First-principles data

mBEEF gives V3Mo2 (R-3m, rhombohedral) (P = 12 GPa) an average volume per atom of 13.3 Å³/atom.